Computed values

1. ScLi₃Cl₆ (P6₃/mcm): an optimally tuned hybrid calculated energy gap 6.92 eV
2. SrBaAs (R3̄m): rev-vdW-DF2 calculated energy gap 0.00 eV
3. Hf₁₃Ge₂N₁₂ (R3̄m): r²SCAN calculated energy gap 0.00 eV
4. NaAlSe2 (I-42d): r²SCAN calculated energy gap 3.38 eV
5. ScVO3 (Pnma): HSE calculated energy gap 2.69 eV
6. ScSiTe (P4/nmm), spin-unpolarized: r²SCAN calculated energy gap 0.00 eV
7. K3Sr5Sm4AsS11 (Pmma): HSE (remark: 4f levels left out) calculated energy gap 1.85 eV
8. Al₂CdO₄ (R3̄m): r²SCAN calculated energy gap 1.99 eV